According to r2SCAN, O-deficient site (V_O) with added F close to the a-HfO₂/a-SiO₂ interface (within non-crystalline HfO₂, 0.3 Å from interface no. 1) (remark: one site in one model; a metastable level in HSE06; the same calculation in HSE06 missed its lab check) has a transition level above valence band of amorphous HfO2 (0/-1) of 1.73 eV.

According to rev-vdW-DF2//r2SCAN+rVV10, the etch step *CuCl + *Cl → CuCl2(g) (the Cu is an adatom, and takes Cl from the terrace) on Cu(100) with a terrace Cl coverage of 5.9 nm⁻² (periodic surface cell, 1.01 nm² in area) (remark: not checked against measurements) has a reaction energy (to the adsorbed products, before desorption) of -0.31 eV.

According to HSE06 on r2SCAN geometries, ZnO (P63mc) with Sc on 6.25% of the Zn sites (2.6×10²¹ cm⁻³) (periodic array of neutral dopants, at the undoped r2SCAN lattice, no spin-orbit coupling) (remark: this method missed its lab check) has a Fermi level above the valence band edge of 4.118 eV, a rise of the absorption edge of 1.842 eV, an optical effective mass of the electrons of 0.537 m_e and a unscreened plasma energy of 2.61 eV.

According to r2SCAN, an In atom (bonded to 5 O; 3.82 Å from the defect) at an O vacancy (charge +2; the missing O was bonded to 2 In and 2 Zn; nearest metals Zn at 1.9 Å, In at 2.2 Å, In at 2.3 Å, Zn at 2.6 Å and Ga at 3.2 Å) in amorphous In-Ga-Zn oxide (In:Ga:Zn = 5:1:6) (remark: such values missed their lab check, which had only other elements; a learned potential made the glass) has a quadrupole coupling C_Q of ¹¹⁵In of 287 MHz and a field-gradient asymmetry η of 0.49.

According to scalar-relativistic PBE0, a two-atom system of uncharged O and Sn in free space (head-on impact, CM-frame energies, lowest electronic state obtained) (remark: not checked against measurements) has a distance of closest approach (at 1000 eV) of 0.467 Å and a distance of closest approach (at 3000 eV) of 0.3013 Å.

According to rev-vdW-DF2, the band of the antisymmetric C-H stretch of CH3 bonded to O (4 modes per cell) at the reacting site after the step O-H* + Si(nPr)(OMe)3 → O-Si(nPr)(OMe)2* + MeOH on α-cristobalite SiO2(101) with 4.9 single silanols per nm² (1.6 nm² cell) (remark: not checked against measurements; the product may have lower forms) has an infrared intensity (per cell, field normal to the surface) of 17 km/mol.

At the DLPNO-CCSD(T)/CBS//B3LYP-D4 plus ωB97M-V/SMD solvation level, Mo-O bond breaking by OH⁻(aq) in MoO₃ modeled as a MoO₂(OH)-OMoO₂OH cluster (microsolvated by 3 additional H2O, c(etchant) = 1 mol/L, bond hydrolysis) (remark: this method missed its lab check; the change with temperature is unreliable; the metal has fewer neighbors than in many solids, so may react far more easily than its film; the metal may hold too few waters; ωB97M-V's barriers on metals are below measured ones; forms with a further bridge, which can be much lower, were left out) shows a log10 of the Eyring rate per bond in s⁻¹ (80 °C, 1 mol/L of etchant) of 7.4.

At the rev-vdW-DF2 level, cyclo[C(CH₃)(SiCl)CHCHCHCH]* → MeCp* + SiCl* on Si-terminated PtSi(011) (b < a < c) (remark: this method missed its lab check; the surface itself rearranges; no saddle, as the path falls straight to the products) shows an energy of the proposed path's top above the adsorbed reactant of 0.69 eV.

According to r2SCAN+rVV10, anatase-phase TiO₂ with nitrogen substituting for 2 of the oxygen atoms and 1 oxygen vacancy in 16 formula units (lowest-energy configuration found, zero stress, space group Pm, axes of the ideal anatase cell with a ≤ b) (remark: this method missed its lab check) has a soft-mode frequency along a of 258 cm-1, a soft-mode frequency along b of 251 cm-1, a soft-mode frequency along c of 330 cm-1, a soft-mode share of the ionic permittivity along a of 0.17, a soft-mode share of the ionic permittivity along b of 0.50 and a soft-mode share of the ionic permittivity along c of 0.43.

According to HSE06 on r2SCAN geometries, a Zn atom (neighbours O at 1.90, 1.95 and 2.00 Å; nearest metal Zn at 2.85 Å; 2.21 Å from the defect) at an O vacancy (charge +1; the missing O was bonded to 2 Ga and 1 Zn; nearest metals Ga at 1.6 Å, Ga at 1.9 Å, Zn at 2.2 Å, Zn at 3.0 Å and Zn at 3.4 Å) in amorphous Ga-Zn mixed oxide with a molar Ga-to-Zn ratio of 1:5 (remark: a learned potential made the glass; the structure isn't a minimum in HSE06; this form is never the stable one in HSE06) has a net s spin on the atom (in its PAW sphere) of 0.000 electrons, a net p spin on the atom (in its PAW sphere) of 0.005 electrons and a net d spin on the atom (in its PAW sphere) of 0.006 electrons.

According to HSE06, a defect pair of an O vacancy and an O vacancy in beta-gallium sesquioxide (C2/m) (3-fold Ga-coordinated O site (mean distance 1.87 Å) and 3-fold Ga-coordinated O site (mean distance 1.87 Å), total magnetic moment 1 μB for q = +1 and 0 μB for q = 0, metastable configuration for q = +1) (remark: one charge is never the lowest (negative U)) has a mass-weighted displacement ΔQ between the charge states (+1/0) of 3.36 amu^½ Å and a largest displacement of an atom between the charge states (+1/0) of 0.24 Å.

At the r2SCAN level, amorphous indium zinc oxide (In:Zn = 1:5 in atomic ratio) with interstitial hydrogen (remark: a learned potential made the glass; not checked against measurements; the RPA puts such levels lower in energy) shows a standard deviation over sites of the transition level (+1/-1, counting only the hydride at -1) of 0.23 eV.

At the PBEsol ΔSCF on r2SCAN+rVV10 geometries level, a surface Hf atom (bonded to 6 O, and to F of the adsorbate; 3.3 Å below the adsorbate-free surface's top heavy atom) beside intact adsorbed CHF3 on a-HfO₂ functionalized with OH at 6.7 groups/nm² (at a coverage of 0.84/nm²) (remark: its lab check passed, but had no case like this; one small patch, and a learned potential made the glass; its calibration, in a metal, may not carry over; less sure for a transition metal in a compound) shows a core-level Hf 4f7/2 binding energy (from the vacuum level of the adsorbate-free surface, calibrated to one measured line) of 20.48 eV.

According to ωB97M-V//ωB97X-D3(BJ), the gas-phase ion-pair formation e⁻ + GaMe2(nPr) → GaMe2⁺ + nPr⁻ + e⁻ (remark: not checked against measurements) has a thermochemical threshold energy at 0 K of 9.01 eV.

At the r2SCAN+rVV10//rev-vdW-DF2 level, BH₃ on Cl-precovered Mo(110) (5.3 Cl/nm²) (slab area 1.12 × 10⁻¹⁴ cm² per cell) (remark: the same calculation in rev-vdW-DF2 missed its lab check on clean surfaces) shows an adsorption energy (negative if bound) of -2.58 eV and a change in adsorption energy from the clean surface (positive if weaker) of 0.60 eV.

At the rev-vdW-DF2 on r2SCAN+rVV10 geometries level, V single atom on pristine 1T-phase HfS₂ monolayer, free-standing (remark: not checked against measurements; the saddle is unconfirmed; an electronic state is unsure; assumes that the spin changes freely) shows a barrier to pass through the sheet from where it lands of 2.56 eV.

According to a collision-limit estimate on PBE0-D3(BJ), the gas-phase reaction Nb(NtBu)(OH)3 → Nb(NtBu)(OH)2 + OH (remark: not checked against measurements) has a log10 of an upper bound on the high-pressure rate constant in s⁻¹ (200 °C) of -33.9, a log10 of an upper bound on the high-pressure rate constant in s⁻¹ (300 °C) of -24.7 and a log10 of an upper bound on the high-pressure rate constant in s⁻¹ (400 °C) of -18.2.

According to ωB97M-V//ωB97X-D3(BJ), gaseous GaMe2(OAc) (name: (acetato)dimethylgallium) (remark: the ion is at best metastable) has a root-mean-square radius of the extra electron's orbital in the rearranged anion of 2.1 Å.

At the DD-PBE0 on HSE06 geometries level, the Ca interstitial in diamond cubic elemental silicon (Fd3̄m) (charge +1, spin 1/2, about C3v symmetry, nucleus: Si with 4 Si at 2.35 to 2.36 Å, 5.98 Å from the atom with the most spin, mean of 3 alike) (remark: probably depends on the cell's size) shows a net spin on the atom (in its Voronoi cell) of 0.006 electrons.

At the r2SCAN+rVV10 level, the band of the O-H stretch of weakly hydrogen-bonded OH bonded to two Al and Mo (one mode per cell) at the reacting site after the step O-H* + O-MoF5* → (O)2MoF4* + HF (earlier: MoF6 binds at O-H and loses F as HF) on hydroxylated α-Al₂O₃(0001) (15.3 bridging OH/nm²) (computational cell 1.4 nm² in area) (remark: such values missed their lab check in r2SCAN+rVV10; the product may have lower forms; rough for a hydrogen-bonded group) shows an anharmonic wavenumber (Morse estimate) of 3573 cm-1.

According to PBEsol ΔSCF on r2SCAN+rVV10 geometries, an O atom (bonded to H and C, and to In of the surface) of intact adsorbed EtOH on clean (110) surface of InP (at a coverage of 0.68/nm²) (remark: its lab check passed, but had no case like this) has a core-level O 1s binding energy (from the vacuum level of the adsorbate-free surface, calibrated to one measured line) of 538.02 eV.

At the HSE06 ΔSCF on r2SCAN geometries level, Al on Ga's site next to a vacancy of O in InGaZnO4 (P2/m) (Ga and Zn ordered in rows, charge +2, on the O site with 1 Ga at 1.94 Å and 3 In at 2.21 to 2.23 Å, atom: In with 5 O at 2.10 to 2.20 Å, 2.4 Å from the defect) (remark: such values missed their lab check, which had only other elements) shows a core-level In 3d binding-energy shift (relative to the same site in the perfect crystal) of 0.99 eV and a core-level In 3d binding-energy shift (relative to the mean over In's sites in the perfect crystal) of 1.01 eV.

According to ωB97M-V/SMD//B3LYP-D4, the aqueous cleavage of the Si-O bond of Si(OPO(OH)2)(OSiH3)2-OSiH3 (a cluster model of SiO2) by HF2⁻ (3 further explicit waters, etchant at 1 mol/L, an alternative to the lowest path found, associative path) (remark: this method missed its lab check) has a Gibbs energy barrier at 25 °C (largest rise from the reactants or any minimum reached first) of 27.1 kJ/mol.

According to collision-limit rate theory on PW6B95-D3(BJ)//ωB97X-D3(BJ), the gas-phase ligand exchange ScCp3 + AlH3 → ScHCp2 + AlH2Cp (remark: not checked against measurements; no saddle was found, and the real rate may be far lower; the pair may be trapped as a complex) has a log10 of an upper bound on the rate constant in cm³ molecule⁻¹ s⁻¹ (100 °C, high-pressure limit) of -11.2, a log10 of an upper bound on the rate constant in cm³ molecule⁻¹ s⁻¹ (200 °C, high-pressure limit) of -10.2, a log10 of an upper bound on the rate constant in cm³ molecule⁻¹ s⁻¹ (300 °C, high-pressure limit) of -9.7 and a log10 of an upper bound on the rate constant in cm³ molecule⁻¹ s⁻¹ (400 °C, high-pressure limit) of -9.5.

At the r2SCAN+rVV10 level, aluminum (111) surface, bare before adsorption, with 7.3 × 10¹⁴ I atoms/cm² adsorbed (periodic surface cell, 0.83 nm² in area) (remark: a rebuilt layer, which a real surface needn't reach) shows a mean Bader charge (added I bonded to 1 Al) of -0.73 e and a mean I-Al bond length (added I bonded to 1 Al) of 2.489 Å.

At the RPBE level, an O vacancy near the interface of amorphous Al₂O₃ on bixbyite In₂O₃(001) (1.1 Å into the amorphous Al2O3 from interface 2, total charge 0, reaction: the O vacancy + H2 → 2 H on its cations) (remark: one path at one site in one model; an end point may not be fully relaxed; may include a change elsewhere in the stack; not checked against measurements) shows a reaction energy (final less initial state) of -0.84 eV.

According to r2SCAN+rVV10, the etch step HBr(g) → Br (on 3 Y) + H (on 1 O) (HBr splitting its H-Br bond, starting over Y and O) on clean bixbyite Y₂O₃(111) surface (simulation box with 1.94 nm² in-plane area) (remark: not checked against measurements) has a reaction energy (from the separated reactants to the product) of -3.65 eV.

At the r2SCAN level, the S interstitial in Ru (elemental ruthenium) (P6₃/mmc) (remark: not checked against measurements) shows a formation energy relative to that of S's most stable site of 1.99 eV.

According to r2SCAN-D4//ωB97X-D3(BJ), an intermediate formed when ZrCl₄ undergoes gas-phase ligand exchange with BH₃ to yield ZrHCl₃ and BH₂Cl (singlet state, old and new bonds both present) (remark: not checked against measurements) has an enthalpy at 298 K relative to the separated reactants of -80.0 kJ/mol.

At the harmonic transition-state theory on optB88-vdW//rev-vdW-DF2 level, the decomposition of surface-bound Rh(CH₂CHCH₂)₃ to surface-bound Rh(CH₂CHCH₂)₂(CH₂CHCH) and hydrogen adatom on Rh(111) (remark: the same calculation in rev-vdW-DF2 missed its lab check on barriers; it probably has a faster way to split) shows a log10 of the forward rate constant in s⁻¹ (200 °C) of 7.1, a log10 of the forward rate constant in s⁻¹ (300 °C) of 8.1, a log10 of the forward rate constant in s⁻¹ (400 °C) of 8.9, a log10 of the backward rate constant in s⁻¹ (300 °C, per site at unit coverages) of -11.8 and a log10 of the reaction probability per collision from the gas (300 °C) of 0.0.

At the r2SCAN+rVV10 level, a freestanding (110) film of cubic-phase CeO₂ (fluorite, space group Fm-3m) with a thickness of 8 cation layers (each surface carrying 2 added H₂O per 42 Å²) (remark: not checked against measurements; sensitive to the arrangement of H; the k-mesh can miss a band edge) shows an ionisation energy (mean of both faces) of 5.64 eV, an electron affinity (mean of both faces) of 3.56 eV and a computed band gap (counting any surface states) of 2.07 eV.

According to r2SCAN, substitutional As on the Si site at the C core of the basal 30° Shockley partial dislocation in SiC (carborundum) (P6₃mc) (4H polytype, Burgers vector 1/3⟨1-100⟩, line along ⟨11-20⟩, glide plane (0001), core structure: glide set, with its core atoms paired along the line, one defect per 12.3 Å of line) (remark: this method missed its lab check in Si) has a binding energy to the dislocation (positive if they attract, Fermi level 0.44 eV above the valence band) of 0.22 eV and a binding energy to the dislocation (positive if they attract, Fermi level 1.85 eV above the valence band) of 1.19 eV.